4H-SiC (P63mc), P on Si's site next to a vacancy of C, 4H polytype, charge 0, spin 1/2, on the quasi-cubic site of C and the quasi-cubic site of Si, about Cs symmetry, nucleus: C with 4 Si at 1.88 to 1.91 Å, 4.76 Å from the atom with the most spin, mean of 2 alike by DD-PBE0 on HSE06 geometries → A_iso(¹³C) 33.8 MHz, b(¹³C) (where A∥ = a + 2b) 4.15 MHz, ∫(ρ↑ − ρ↓) dV over the atom's Voronoi cell 0.045 electrons
cubic diamond (C), native carbon interstitial (C_i), charge +1, spin 1/2, about D2 symmetry, nucleus: C with 4 C at 1.49 to 1.55 Å, 2.23 Å from the atom with the most spin, mean of 4 alike by HSE → A_iso(¹³C) 26.1 MHz, b(¹³C) (where A∥ = a + 2b) 4.13 MHz, ∫(ρ↑ − ρ↓) dV over the atom's Voronoi cell 0.031 electrons, PAW-sphere s spin population of the atom 0.004 electrons, atomic p spin population ρp (PAW sphere) 0.019 electrons